{"compound": "CoSb3", "space_group": "Im-3", "system": "neutral Co vacancy, Co-rich", "method": "DFT (r2SCAN)", "formation energy of the unrelaxed defect [eV]": 2.54}